Calculated properties

Compound  Space group  System  Method  Remark  ⁵⁹Co Fermi contact coupling constant [MHz]  Axial part (A∥ − A_iso)/2 of the ⁵⁹Co hyperfine coupling [MHz]
silicon (Si)  -  Al(Si)–Co(i) center, charge 0, spin 1, about C3v symmetry, nucleus: Co with 1 Al at 2.42 Å and 9 Si at 2.47 to 2.77 Å, part of the defect and with the most spin  PBEsol on HSE06 geometries  transition-metal guests' couplings missed their lab check; the orbital term is left out, and may be large  -92.9  12.4
m-hafnium oxide  -  point defect Co(Hf), charge -1, spin 2, about C1 symmetry, nucleus: Co with 5 O at 1.92 to 2.26 Å, part of the defect and with the most spin  r²SCAN on HSE06 geometries  transition-metal guests' couplings missed their lab check; the orbital term is left out, and may be large; in a test radical the isotropic part was over 25% off the all-electron value  -141  36.9
wurtzite GaN  P63mc  interstitial Co, charge +1, spin 1, about C3v symmetry, nucleus: Co with 6 N at 2.13 to 2.41 Å and 6 Ga at 2.26 to 2.56 Å, part of the defect and with the most spin  DD-PBE0 on HSE06 geometries  transition-metal guests' couplings missed their lab check; the orbital term is left out, and may be large  -147  -14.8
IGZO (InGaZnO4)  #10  point defect Co(Ga), Ga and Zn ordered in rows, charge +1, spin 3/2, about Cs symmetry, nucleus: Co with 5 O at 1.84 to 1.96 Å, part of the defect and with the most spin  HSE06  transition-metal guests' couplings missed their lab check; the ground state is unsure; the orbital term is left out, and may be large  -140  77.3
4H-SiC  P63mc  Co on Si's site, 4H polytype, charge 0, spin 1/2, on the hexagonal site of Si, about Cs symmetry, nucleus: Co with 4 C at 1.92 to 1.96 Å, part of the defect and with the most spin  r²SCAN on HSE06 geometries  transition-metal guests' couplings missed their lab check; may be spin-contaminated; the orbital term is left out, and may be large; in a test radical the isotropic part was over 25% off the all-electron value  -60.7  94.6
cubic indium oxide  -  point defect Co(In), charge 0, spin 2, on the In site with 6 O at a mean 2.18 Å, about S6 symmetry, nucleus: Co with 6 O at 2.06 to 2.08 Å, part of the defect and with the most spin  DD-PBE0 on HSE06 geometries  transition-metal guests' couplings missed their lab check; the orbital term is left out, and may be large  -172  -45.1
zinc oxide (ZnO)  -  point defect Co(Zn), charge 0, spin 3/2, about C3v symmetry, nucleus: Co with 4 O at 1.97 to 1.99 Å, part of the defect and with the most spin  DD-PBE0 on HSE06 geometries  transition-metal guests' couplings missed their lab check; the orbital term is left out, and may be large  -145  -3.31